Calculated properties

GaSeCl (space group P-3m1)
functional: DFT-r2SCAN
r2SCAN starting-point direct band gap: 2.71 eV

SnNH3ICl (space group P1)
functional: DFT-r2SCAN
r2SCAN starting-point direct band gap: 3.06 eV